DFT results

TASK predicts that an O vacancy with added 2 H near the interface of amorphous Al2O3 on amorphous SiO2 (5.2 Å into the amorphous Al2O3 from interface 1) (remark: one site in one model; the passivant doesn't stay bonded at the defect; includes a wider rearrangement of the stack; an unsure charge correction; the same calculation in HSE06 missed its lab check) has a transition level above valence band of amorphous Al2O3 (+4/+2) of 1.68 eV.